DFT results

NbMoS4 (Pm)
functional: r²SCAN+rVV10
elastic constant (C46): 2.9 GPa

tetragonal Mn2Fe (No. 139)
functional: r2SCAN
reflectance (450 nm): 54 %
reflectance (550 nm): 53 %
reflectance (633 nm): 62 %
reflectance (650 nm): 64 %

hexagonal GdPdIn (No. 189)
functional: r2SCAN
magnetic moment: 2.49 μB/atom

tetragonal Yb7Ni4InGe12 (No. 83)
functional: r2SCAN
electrons per atom (filled shells, Ge 4p): 2.7
band centre from the Fermi level (filled shells, Ge 4p): -3.08 eV